First-principles data

crystal & symmetry & method & remark & density of states within about 0.2 eV of the Fermi energy [states/eV per atom] \\
\hline
ScPtSn & P63mc & PBEsol & doubtful & 0.717 \\